r²SCAN run on chlorine-modified silicon (100) (starting surface: clean, p(2×2) asymmetric dimers, amount added: 3.4 atoms/nm²), recoil ejection of SiCl from the surface, kick along the outward normal to the group SiCl as a whole, which has 3 Si-Si bonds to the surface and whose Si lies 1.94 Å below the highest atom, 1.18 nm² cell at 0 K (remark: on a coarse k-mesh that may miss the band edges) finished: calculated slab band gap before the recoil = 0.88 eV